Relaxed structures from a DFT study of Ni(cyclo[CCHCHCHCH])(CH2CHCH2) adsorbed on Al-terminated NiAl(100)

They can include metastable forms and reference structures, such as a clean host or a free molecule. Learned potentials proposed many of the starting structures, and made any amorphous part.

A slab (Al48C8H9Ni37), relaxed in rev-vdW-DF2 with the first 48 atoms held:
102
Lattice="10.3862 0 0 -3.9947 9.5872 0 0 0 25" pbc="T T F"
Al 1.997 0.4 6
Al 5.992 1.198 6
Al -0.399 1.997 6
Al 3.595 2.796 6
Al 7.59 3.595 6
Al 1.198 4.394 6
Al 5.193 5.193 6
Al -1.198 5.992 6
Al 2.796 6.791 6
Al 6.791 7.59 6
Al 0.399 8.389 6
Al 4.394 9.188 6
Ni 0 0 7.44
Ni 3.995 0.799 7.44
Ni 7.989 1.598 7.44
Ni 1.598 2.397 7.44
Ni 5.593 3.196 7.44
Ni -0.799 3.995 7.44
Ni 3.196 4.794 7.44
Ni 7.19 5.593 7.44
Ni 0.799 6.392 7.44
Ni 4.794 7.19 7.44
Ni -1.598 7.989 7.44
Ni 2.397 8.788 7.44
Al 1.997 0.4 8.881
Al 5.992 1.198 8.881
Al -0.399 1.997 8.881
Al 3.595 2.796 8.881
Al 7.59 3.595 8.881
Al 1.198 4.394 8.881
Al 5.193 5.193 8.881
Al -1.198 5.992 8.881
Al 2.796 6.791 8.881
Al 6.791 7.59 8.881
Al 0.399 8.389 8.881
Al 4.394 9.188 8.881
Ni 0 0 10.321
Ni 3.995 0.799 10.321
Ni 7.989 1.598 10.321
Ni 1.598 2.397 10.321
Ni 5.593 3.196 10.321
Ni -0.799 3.995 10.321
Ni 3.196 4.794 10.321
Ni 7.19 5.593 10.321
Ni 0.799 6.392 10.321
Ni 4.794 7.19 10.321
Ni -1.598 7.989 10.321
Ni 2.397 8.788 10.321
Al 2.789 6.778 11.747
Al 1.998 0.384 11.777
Al 5.997 1.209 11.758
Al -0.402 1.99 11.765
Al 3.603 2.783 11.767
Al 7.596 3.592 11.758
Al 1.191 4.386 11.752
Al 5.163 5.207 11.753
Al -1.202 5.991 11.757
Al 6.79 7.619 11.755
Al 0.403 8.377 11.775
Al 4.418 9.207 11.763
Ni 7.144 5.621 13.106
Ni 2.46 8.778 13.145
Ni 1.582 2.376 13.157
Ni -0.756 3.979 13.232
Ni 3.138 4.754 13.199
Ni 4.786 7.261 13.242
Ni -0.006 0.034 13.319
Ni 4.005 0.803 13.266
Ni 8.022 1.596 13.271
Ni 5.594 3.241 13.256
Ni 0.76 6.321 13.26
Ni -1.589 7.976 13.261
Al 2.79 6.756 14.521
Al 6.047 1.204 14.552
Al 3.612 2.84 14.636
Al 7.595 3.669 14.556
Al 5.178 5.247 14.571
Al -1.275 5.966 14.594
Al 6.795 7.569 14.575
Al 0.466 8.325 14.596
Al 2.067 0.386 14.67
Al -0.403 2.023 14.714
Al 1.192 4.373 14.738
Al 4.344 9.191 14.756
Ni 4.319 0.648 16.036
C 2.767 2.8 16.509
C 2.606 1.31 16.647
C 0.367 2.221 16.62
C 1.346 3.437 16.552
C 3.505 9.37 16.638
C 6.343 0.773 16.818
C 1.25 1.022 16.758
H 6.697 1.822 16.808
H 3.169 8.362 16.945
H 0.855 0.02 16.963
H 3.482 3.223 17.234
H 8.288 0.079 17.357
H -0.42 2.31 17.386
H 1.225 4.104 17.421
C 5.262 0.569 17.745
H 1.152 9.172 18.213
H 4.918 1.405 18.361

A slab (Al48C8H9Ni37), relaxed in rev-vdW-DF2 with the first 48 atoms held:
102
Lattice="10.3862 0 0 -3.9947 9.5872 0 0 0 25" pbc="T T F"
Al 1.997 0.4 6
Al 5.992 1.198 6
Al -0.399 1.997 6
Al 3.595 2.796 6
Al 7.59 3.595 6
Al 1.198 4.394 6
Al 5.193 5.193 6
Al -1.198 5.992 6
Al 2.796 6.791 6
Al 6.791 7.59 6
Al 0.399 8.389 6
Al 4.394 9.188 6
Ni 0 0 7.44
Ni 3.995 0.799 7.44
Ni 7.989 1.598 7.44
Ni 1.598 2.397 7.44
Ni 5.593 3.196 7.44
Ni -0.799 3.995 7.44
Ni 3.196 4.794 7.44
Ni 7.19 5.593 7.44
Ni 0.799 6.392 7.44
Ni 4.794 7.19 7.44
Ni -1.598 7.989 7.44
Ni 2.397 8.788 7.44
Al 1.997 0.4 8.881
Al 5.992 1.198 8.881
Al -0.399 1.997 8.881
Al 3.595 2.796 8.881
Al 7.59 3.595 8.881
Al 1.198 4.394 8.881
Al 5.193 5.193 8.881
Al -1.198 5.992 8.881
Al 2.796 6.791 8.881
Al 6.791 7.59 8.881
Al 0.399 8.389 8.881
Al 4.394 9.188 8.881
Ni 0 0 10.321
Ni 3.995 0.799 10.321
Ni 7.989 1.598 10.321
Ni 1.598 2.397 10.321
Ni 5.593 3.196 10.321
Ni -0.799 3.995 10.321
Ni 3.196 4.794 10.321
Ni 7.19 5.593 10.321
Ni 0.799 6.392 10.321
Ni 4.794 7.19 10.321
Ni -1.598 7.989 10.321
Ni 2.397 8.788 10.321
Al -0.418 1.974 11.733
Al 1.213 4.42 11.734
Al 1.999 0.382 11.765
Al 5.984 1.236 11.754
Al 3.613 2.804 11.768
Al 7.573 3.597 11.778
Al 5.207 5.17 11.792
Al -1.207 6.004 11.776
Al 2.809 6.788 11.753
Al 6.816 7.583 11.789
Al 0.362 8.382 11.753
Al 4.4 9.177 11.752
Ni 1.56 2.422 13.104
Ni -0.756 3.962 13.104
Ni 2.334 8.827 13.148
Ni 0.011 0.007 13.239
Ni 3.996 0.798 13.212
Ni 7.97 1.569 13.248
Ni 0.819 6.421 13.244
Ni 4.847 7.153 13.23
Ni 3.193 4.785 13.252
Ni 7.195 5.588 13.298
Ni 5.596 3.211 13.399
Ni -1.61 7.98 13.385
Al 2.801 6.844 14.549
Al 4.357 9.165 14.541
Al 1.985 0.49 14.602
Al 5.973 1.171 14.63
Al -0.386 2.007 14.586
Al 3.506 2.771 14.606
Al 7.696 3.584 14.605
Al 1.189 4.377 14.584
Al -1.148 5.897 14.6
Al 0.405 8.414 14.636
Al 5.161 5.162 14.721
Al 6.813 7.635 14.711
Ni 4.77 7.219 15.894
C 3.232 8.213 16.608
C 1.889 7.728 16.739
C 7.104 0.053 16.753
C 5.734 0.444 16.839
H 6.183 4.781 16.818
H 1.605 6.677 16.842
H -2.821 6.861 16.809
C 0.951 8.812 16.82
H 7.941 0.748 16.863
C 5.278 5.393 17.001
C 6.651 7.459 16.994
H 5.364 1.388 17.247
H -0.048 8.747 17.256
H 4.476 4.813 17.47
H -3.509 8.427 17.454
C 5.563 6.695 17.574
H 5.029 7.053 18.456

A slab (Al48C8H9Ni37), relaxed in rev-vdW-DF2 with the first 48 atoms held:
102
Lattice="10.3862 0 0 -3.9947 9.5872 0 0 0 25" pbc="T T F"
Al 1.997 0.4 6
Al 5.992 1.198 6
Al -0.399 1.997 6
Al 3.595 2.796 6
Al 7.59 3.595 6
Al 1.198 4.394 6
Al 5.193 5.193 6
Al -1.198 5.992 6
Al 2.796 6.791 6
Al 6.791 7.59 6
Al 0.399 8.389 6
Al 4.394 9.188 6
Ni 0 0 7.44
Ni 3.995 0.799 7.44
Ni 7.989 1.598 7.44
Ni 1.598 2.397 7.44
Ni 5.593 3.196 7.44
Ni -0.799 3.995 7.44
Ni 3.196 4.794 7.44
Ni 7.19 5.593 7.44
Ni 0.799 6.392 7.44
Ni 4.794 7.19 7.44
Ni -1.598 7.989 7.44
Ni 2.397 8.788 7.44
Al 1.997 0.4 8.881
Al 5.992 1.198 8.881
Al -0.399 1.997 8.881
Al 3.595 2.796 8.881
Al 7.59 3.595 8.881
Al 1.198 4.394 8.881
Al 5.193 5.193 8.881
Al -1.198 5.992 8.881
Al 2.796 6.791 8.881
Al 6.791 7.59 8.881
Al 0.399 8.389 8.881
Al 4.394 9.188 8.881
Ni 0 0 10.321
Ni 3.995 0.799 10.321
Ni 7.989 1.598 10.321
Ni 1.598 2.397 10.321
Ni 5.593 3.196 10.321
Ni -0.799 3.995 10.321
Ni 3.196 4.794 10.321
Ni 7.19 5.593 10.321
Ni 0.799 6.392 10.321
Ni 4.794 7.19 10.321
Ni -1.598 7.989 10.321
Ni 2.397 8.788 10.321
Al 2.018 0.411 11.777
Al 5.979 1.188 11.756
Al -0.369 2.008 11.754
Al 3.583 2.783 11.753
Al 7.597 3.623 11.755
Al 1.205 4.382 11.757
Al 5.204 5.209 11.75
Al -1.216 5.993 11.762
Al 2.812 6.792 11.751
Al 6.781 7.569 11.766
Al 0.368 8.403 11.753
Al 4.384 9.161 11.75
Ni 8.019 1.611 13.098
Ni 0.801 6.4 13.104
Ni -3.974 9.566 13.112
Ni 5.576 3.209 13.161
Ni 3.23 4.787 13.195
Ni -1.669 8.01 13.249
Ni 2.336 8.76 13.22
Ni 3.997 0.807 13.317
Ni 1.61 2.399 13.308
Ni -0.77 3.982 13.27
Ni 7.176 5.623 13.311
Ni 4.794 7.167 13.307
Al 4.357 9.204 14.54
Al 6.059 1.224 14.591
Al -0.376 1.944 14.637
Al 3.63 2.821 14.629
Al 7.589 3.558 14.576
Al 1.231 4.455 14.586
Al 5.191 5.145 14.633
Al -1.156 6.006 14.566
Al 2.757 6.771 14.592
Al 0.356 8.341 14.583
Al 1.973 0.408 14.725
Al 6.744 7.637 14.736
Ni 8.067 1.593 15.941
C 0.95 0.294 16.541
C 6.875 8.412 16.621
C -0.187 1.348 16.659
C 6.545 2.574 16.661
C 5.179 2.115 16.769
C 4.261 3.212 16.831
C 6.431 4.008 16.768
C 5.061 4.426 16.825
H 4.881 1.072 16.901
H 7.273 4.691 16.906
H 0.205 2.277 17.109
H -2.739 7.814 17.137
H 5.944 8.307 17.212
H 3.257 3.167 17.261
H 4.711 5.368 17.256
H 1.669 0.507 17.355
H 9.42 0.99 17.381

A slab (Al48C8H9Ni37), relaxed in rev-vdW-DF2 with the first 48 atoms held:
102
Lattice="10.3862 0 0 -3.9947 9.5872 0 0 0 25" pbc="T T F"
Al 1.997 0.4 6
Al 5.992 1.198 6
Al -0.399 1.997 6
Al 3.595 2.796 6
Al 7.59 3.595 6
Al 1.198 4.394 6
Al 5.193 5.193 6
Al -1.198 5.992 6
Al 2.796 6.791 6
Al 6.791 7.59 6
Al 0.399 8.389 6
Al 4.394 9.188 6
Ni 0 0 7.44
Ni 3.995 0.799 7.44
Ni 7.989 1.598 7.44
Ni 1.598 2.397 7.44
Ni 5.593 3.196 7.44
Ni -0.799 3.995 7.44
Ni 3.196 4.794 7.44
Ni 7.19 5.593 7.44
Ni 0.799 6.392 7.44
Ni 4.794 7.19 7.44
Ni -1.598 7.989 7.44
Ni 2.397 8.788 7.44
Al 1.997 0.4 8.881
Al 5.992 1.198 8.881
Al -0.399 1.997 8.881
Al 3.595 2.796 8.881
Al 7.59 3.595 8.881
Al 1.198 4.394 8.881
Al 5.193 5.193 8.881
Al -1.198 5.992 8.881
Al 2.796 6.791 8.881
Al 6.791 7.59 8.881
Al 0.399 8.389 8.881
Al 4.394 9.188 8.881
Ni 0 0 10.321
Ni 3.995 0.799 10.321
Ni 7.989 1.598 10.321
Ni 1.598 2.397 10.321
Ni 5.593 3.196 10.321
Ni -0.799 3.995 10.321
Ni 3.196 4.794 10.321
Ni 7.19 5.593 10.321
Ni 0.799 6.392 10.321
Ni 4.794 7.19 10.321
Ni -1.598 7.989 10.321
Ni 2.397 8.788 10.321
Al 7.599 3.562 11.737
Al 5.178 5.162 11.749
Al -1.19 6.009 11.746
Al 6.8 7.605 11.733
Al 1.985 0.416 11.763
Al 5.986 1.208 11.764
Al -0.398 2.017 11.778
Al 3.581 2.814 11.778
Al 1.227 4.399 11.791
Al 2.792 6.778 11.776
Al 0.397 8.394 11.757
Al 4.398 9.166 11.764
Ni 7.175 5.557 13.101
Ni -0.008 0.036 13.248
Ni 3.981 0.825 13.164
Ni 7.965 1.522 13.238
Ni -0.784 4.072 13.223
Ni 4.84 7.102 13.176
Ni -1.574 8.042 13.24
Ni 2.355 8.821 13.202
Ni 1.627 2.384 13.305
Ni 5.569 3.182 13.26
Ni 0.78 6.418 13.26
Ni 3.287 4.786 13.367
Al 7.611 3.56 14.488
Al 6.754 7.567 14.49
Al -0.437 2.033 14.59
Al 1.205 4.427 14.61
Al -1.283 6.018 14.586
Al 2.821 6.822 14.574
Al 4.377 9.107 14.589
Al 1.99 0.369 14.682
Al 5.995 1.207 14.728
Al 3.625 2.792 14.735
Al 0.416 8.392 14.654
Al 5.323 5.201 14.756
Ni -1.991 7.8 16.088
C 0.452 9.233 16.515
C 5.103 1.049 16.566
C 3.906 2.042 16.642
C -1.032 9.405 16.648
C 5.885 5.797 16.659
C 2.7 1.181 16.778
H 7.998 5.269 16.896
C 7.336 6.149 16.948
H 5.229 6.64 16.944
H 1.703 1.591 16.98
H 0.871 8.483 17.204
H 5.618 4.954 17.326
H 5.791 1.169 17.418
H 4.007 2.844 17.39
C -2.623 7.168 17.841
H 7.031 7.861 18.268
H -1.721 7.021 18.444

A slab (Al48C8H9Ni37), relaxed in rev-vdW-DF2 with the first 48 atoms held:
102
Lattice="10.3862 0 0 -3.9947 9.5872 0 0 0 25" pbc="T T F"
Al 1.997 0.4 6
Al 5.992 1.198 6
Al -0.399 1.997 6
Al 3.595 2.796 6
Al 7.59 3.595 6
Al 1.198 4.394 6
Al 5.193 5.193 6
Al -1.198 5.992 6
Al 2.796 6.791 6
Al 6.791 7.59 6
Al 0.399 8.389 6
Al 4.394 9.188 6
Ni 0 0 7.44
Ni 3.995 0.799 7.44
Ni 7.989 1.598 7.44
Ni 1.598 2.397 7.44
Ni 5.593 3.196 7.44
Ni -0.799 3.995 7.44
Ni 3.196 4.794 7.44
Ni 7.19 5.593 7.44
Ni 0.799 6.392 7.44
Ni 4.794 7.19 7.44
Ni -1.598 7.989 7.44
Ni 2.397 8.788 7.44
Al 1.997 0.4 8.881
Al 5.992 1.198 8.881
Al -0.399 1.997 8.881
Al 3.595 2.796 8.881
Al 7.59 3.595 8.881
Al 1.198 4.394 8.881
Al 5.193 5.193 8.881
Al -1.198 5.992 8.881
Al 2.796 6.791 8.881
Al 6.791 7.59 8.881
Al 0.399 8.389 8.881
Al 4.394 9.188 8.881
Ni 0 0 10.321
Ni 3.995 0.799 10.321
Ni 7.989 1.598 10.321
Ni 1.598 2.397 10.321
Ni 5.593 3.196 10.321
Ni -0.799 3.995 10.321
Ni 3.196 4.794 10.321
Ni 7.19 5.593 10.321
Ni 0.799 6.392 10.321
Ni 4.794 7.19 10.321
Ni -1.598 7.989 10.321
Ni 2.397 8.788 10.321
Al 5.209 5.195 11.738
Al 2.778 6.809 11.745
Al 6.785 7.574 11.736
Al 1.976 0.419 11.769
Al 5.994 1.191 11.76
Al -0.389 1.995 11.803
Al 3.583 2.816 11.758
Al 7.633 3.557 11.758
Al 1.19 4.389 11.797
Al -1.188 5.962 11.751
Al 0.397 8.418 11.751
Al 4.385 9.198 11.766
Ni -1.616 7.967 13.098
Ni 3.962 0.887 13.234
Ni 5.625 3.177 13.178
Ni 3.21 4.847 13.206
Ni 7.26 5.506 13.219
Ni 0.764 6.432 13.194
Ni 4.77 7.227 13.17
Ni 7.995 1.506 13.329
Ni 1.63 2.427 13.317
Ni -0.753 3.996 13.34
Ni 2.385 8.811 13.286
Ni 6.349 9.515 13.276
Al 5.251 5.238 14.508
Al 6.846 7.513 14.533
Al 1.979 0.348 14.583
Al 5.948 1.2 14.65
Al -0.366 1.957 14.623
Al 3.648 2.923 14.64
Al 7.581 3.531 14.583
Al -1.171 6.038 14.638
Al 2.733 6.84 14.565
Al 0.304 8.436 14.561
Al 1.247 4.451 14.722
Al 4.388 9.108 14.769
Ni 3.416 5.123 16.016
C 4.477 2.332 16.696
C 4.627 3.751 16.659
C 4.162 8.316 16.654
C 5.777 1.677 16.808
H 3.529 1.799 16.819
C 3.173 7.16 16.846
C 6.048 3.973 16.873
H 2.114 7.476 16.858
C 6.728 2.749 16.981
H 6.509 4.954 17.012
H 5.167 7.973 16.961
H 5.915 0.7 17.28
H 7.768 2.611 17.282
H 3.882 9.111 17.371
C 3.472 6.077 17.73
H 4.443 6.055 18.233
H 2.66 5.59 18.283
